Simulation summary

AgCo2NiF8 in Cmmm was studied in r2SCAN+rVV10 (remark: not the ground state), where its largest atomic spin magnetic moment equals 2.861 Bohr magnetons. The (11-20) surface of RbWCl6 in R-3m (9.5 Å film) was studied in r2SCAN+SOC (remark: doubtful: it includes the strain energy of another functional's geometry), where its γ_surf equals 0.1 J/m2. Within DFT (LDA), the (001) surface of O1 Ti2 Zn1 in Cmcm, no. 63 (10.3 Å thin film) is found to have a calculated energy gap of 0.0 eV. Within HSEsol, the (100) surface of As1 La1 N1 Ru1 in P4/nmm, no. 129 (4.0 Å thin film) is found to have an E_vac − EF of 3.2 eV. Within DFT-r2SCAN, the (100) surface of Cu2 Sn1 Te3 in Imm2, no. 44 (6.5 Å thin film) is found to have a γ_surf of 0.4 J/m2. Within r2SCAN+rVV10, the (100) surface of nickel bismuthide in Cmcm, no. 63 (5.5 Å thin film) is found to have an E_vac − EF of 4.2 eV. Al10 Cu2 Fe1 La2 Mo1 in C2, no. 5 was studied in WC (remark: doubtful: it includes the strain energy of another functional's geometry), where its mixing energy relative to LaFeCuAl5 and LaMoCuAl5 in the Imm2 structure equals 12.77 meV/atom. Within DFT-HSE06, the (10-10) surface of In3 Ir2 Mg3 Rh1 in P-62m, no. 189 (19.9 Å thin film) (remark: doubtful: it includes the strain energy of another functional's geometry) is found to have a γ_surf of 1.4 J/m2. Within r2SCAN+D3(BJ), N substituting for O (site 3 of 3) in BeV2O6 in C2 (2.78% N) is found to have a total magnetic moment per cell of 1 Bohr magnetons and a largest atomic spin magnetic moment of 0.674 Bohr magnetons. Within DFT-HSE06, Al2 S1 Se2 in Imm2, no. 44 is found to have an E_form of -1.1 eV atom⁻¹. Lu6 O12 Ru1 in R-3, no. 148 was studied in PBEsol+DMFT, where its largest persistent d-electron local moment in the paramagnet equals 1.736 Bohr magnetons and its largest instantaneous d-electron local moment equals 2.273 Bohr magnetons. At1 H4 N1 in P-43m, no. 215 was studied in PET-MAD-S 1.6 (machine-learned potential), where its E_form equals -0.5 eV atom⁻¹. Within SevenNet-l3i5 (machine-learned potential), a neutral Ti monovacancy (next to 8 Mo and 6 Ti) in Mo1 Ti1 in Pmmn, no. 59 (supercell of 32 atoms, under titanium-rich conditions) is found to have an E_form of 2.7 eV. Within rVV10, a sheet of V2CS2 in P-3m1 (3 layers) is found to have a cleavage energy of 0.5 J/m2. Al3 As6 Ga1 In4 N2 in Cm, no. 8 was studied in DFT-PBEsol, where its density of states N(E) averaged over approximately EF ± 0.4 eV equals 0.067 states/eV per atom and its mixing energy relative to In2Al2NAs3 and In2Ga2NAs3 in the Pmm2 structure equals 0.816 meV/atom. Substitutional La on the Ba site in Ba2 In1 O6 Os1 in Fm-3m, no. 225 (site fraction 1/8) was studied in r2SCAN+rVV10 (remark: not the ground state), where its calculated width of the largest electronic gap close to EF equals 0.681 eV and its calculated electronic gap between occupied and empty levels equals 0.000 eV.